Computed values

gas-phase dissociation IrCp(C2H4)(CO) → IrCp(C2H4) + CO
functional: ωB97M-V//ωB97X-D3(BJ)
remark: not checked against measurements; far from the other functionals
energy required to break the bond at T = 0 K: 2.50 eV

gas-phase TaH4 fragmenting into TaH3 and atomic hydrogen
functional: PBE0-D3(BJ)//ωB97X-D3(BJ)
remark: not checked against measurements
energy required to break the bond at T = 0 K: 2.90 eV

gas-phase dissociation MoO2(NEtMe) → MoO(NEtMe) + O
functional: PBE0-D3(BJ)//ωB97X-D3(BJ)
remark: not checked against measurements
energy required to break the bond at T = 0 K: 6.41 eV

the gas-phase dissociation SiH2(CF3) → SiH(CF3) + H
functional: PBE0-D3(BJ)//ωB97X-D3(BJ)
remark: not checked against measurements
energy required to break the bond at T = 0 K: 2.93 eV

gas-phase HNiPr2 fragmenting into (CH3)2CHNHC(CH3)2 and atomic hydrogen, parent molecule: diisopropylamine
functional: B2GP-PLYP-D3(BJ)//ωB97X-D3(BJ)
remark: not checked against measurements
energy required to break the bond at T = 0 K: 3.70 eV

the gas-phase dissociation SeHF → SeH + F
functional: PBE0-D3(BJ)//ωB97X-D3(BJ)
remark: not checked against measurements
energy required to break the bond at T = 0 K: 3.20 eV

gas-phase dissociation MgH(OMe) → Mg(OMe) + H
functional: r²SCAN-D4//ωB97X-D3(BJ)
remark: not checked against measurements
energy required to break the bond at T = 0 K: 2.83 eV

gas-phase dissociation WCpH2 → WH2 + Cp
functional: r²SCAN-D4//ωB97X-D3(BJ)
remark: not checked against measurements; a ground state's spin is unsure
energy required to break the bond at T = 0 K: 4.02 eV

gas-phase dissociation NiCp2 → NiCp + Cp
functional: B2GP-PLYP-D3(BJ)//ωB97X-D3(BJ)
remark: not checked against measurements
energy required to break the bond at T = 0 K: 3.01 eV

gas-phase dissociation GeMe3I → GeMe2I + CH3
functional: ωB97M-V//ωB97X-D3(BJ)
remark: not checked against measurements
energy required to break the bond at T = 0 K: 3.34 eV

gas-phase dissociation In(NEtMe)2 → In(NEtMe) + NEtMe
functional: PBE0-D3(BJ)//ωB97X-D3(BJ)
remark: not checked against measurements
energy required to break the bond at T = 0 K: 0.61 eV

the gas-phase dissociation Ga(EtCp)Me2 → GaMe2 + EtCp
functional: r²SCAN-D4//ωB97X-D3(BJ)
remark: not checked against measurements
energy required to break the bond at T = 0 K: 2.77 eV

gas-phase OsI4 fragmenting into OsI3 and atomic iodine
functional: B2GP-PLYP-D3(BJ)//ωB97X-D3(BJ)
remark: not checked against measurements
energy required to break the bond at T = 0 K: 2.64 eV

gas-phase dissociation SiH(vinyl) → Si(vinyl) + H
functional: r²SCAN-D4//ωB97X-D3(BJ)
remark: not checked against measurements
energy required to break the bond at T = 0 K: 3.01 eV

gas-phase dissociation C6F14 → n-C4F9 + C2F5, parent molecule: perfluorohexane
functional: PBE0-D3(BJ)//ωB97X-D3(BJ)
remark: not checked against measurements
energy required to break the bond at T = 0 K: 3.35 eV

the gas-phase dissociation Pt(MeCp)Me3 → Pt(MeCp)Me2 + CH3
functional: r²SCAN-D4//ωB97X-D3(BJ)
remark: not checked against measurements
energy required to break the bond at T = 0 K: 2.05 eV

gas-phase ZrCl2Br fragmenting into ZrCl2 and atomic bromine
functional: PBE0-D3(BJ)//ωB97X-D3(BJ)
remark: not checked against measurements
energy required to break the bond at T = 0 K: 4.56 eV

the gas-phase dissociation CrO2H2 → Cr(O)H2 + O
functional: CCSD(T)//ωB97X-D3(BJ)
remark: not checked against measurements; some of this molecule's thresholds have a large triples correction; spin-contaminated
energy required to break the bond at T = 0 K: 5.37 eV

gas-phase dissociation PhEt → C8H9 (SMILES C[CH]c1ccccc1) + H, parent molecule: ethylbenzene
functional: CCSD(T)//ωB97X-D3(BJ)
remark: not checked against measurements
energy required to break the bond at T = 0 K: 3.74 eV

gas-phase dissociation HfCl3(NHMe) → HfCl3 + NHMe
functional: PBE0-D3(BJ)//ωB97X-D3(BJ)
remark: not checked against measurements
energy required to break the bond at T = 0 K: 4.30 eV

the gas-phase dissociation Te(vinyl) → Te + C2H3
functional: CCSD(T)//ωB97X-D3(BJ)
remark: not checked against measurements
energy required to break the bond at T = 0 K: 2.59 eV

gas-phase dissociation GaMe(SiMe3) → Ga(SiMe3) + CH3
functional: ωB97M-V//ωB97X-D3(BJ)
remark: not checked against measurements
energy required to break the bond at T = 0 K: 1.80 eV

gas-phase dissociation HfMeF3 → HfMeF2 + F
functional: B2GP-PLYP-D3(BJ)//ωB97X-D3(BJ)
remark: not checked against measurements
energy required to break the bond at T = 0 K: 7.12 eV

gas-phase dissociation Sn(tBu)(NMe2)3 → Sn(tBu)(NMe2)2 + NMe2
functional: ωB97M-V//ωB97X-D3(BJ)
remark: not checked against measurements
energy required to break the bond at T = 0 K: 2.49 eV

the gas-phase dissociation HO2 → O2 + H, parent molecule: hydroperoxyl radical
functional: CCSD(T)//ωB97X-D3(BJ)
remark: not checked against measurements
energy required to break the bond at T = 0 K: 2.05 eV

reaction AsH2(OH)(g) → AsH2(g) + OH(g)
functional: PBE0-D3(BJ)//ωB97X-D3(BJ)
remark: not checked against measurements
energy required to break the bond at T = 0 K: 3.16 eV

gas-phase OsI3 fragmenting into OsI2 and atomic iodine
functional: r²SCAN-D4//ωB97X-D3(BJ)
remark: not checked against measurements
energy required to break the bond at T = 0 K: 2.48 eV

the gas-phase dissociation Al(tBu)Cl2 → AlCl2 + tBu
functional: PBE0-D3(BJ)//ωB97X-D3(BJ)
remark: not checked against measurements
energy required to break the bond at T = 0 K: 2.80 eV

gas-phase dissociation GeH2(thf) → GeH2 + THF, thf: tetrahydrofuran
functional: ωB97M-V//ωB97X-D3(BJ)
remark: not checked against measurements
energy required to break the bond at T = 0 K: 0.75 eV

the gas-phase dissociation MoMe(CO) → MoMe + CO
functional: CCSD(T)//ωB97X-D3(BJ)
remark: not checked against measurements
energy required to break the bond at T = 0 K: 0.92 eV

gas-phase CS2 fragmenting into CS and atomic sulfur
functional: CCSD(T)//ωB97X-D3(BJ)
remark: not checked against measurements
energy required to break the bond at T = 0 K: 4.45 eV

gas-phase dissociation SnMe3(Me-amd) → SnMe3 + Me-amd, Me-amd: N,N'-dimethylacetamidinato
functional: PBE0-D3(BJ)//ωB97X-D3(BJ)
remark: not checked against measurements
energy required to break the bond at T = 0 K: 2.99 eV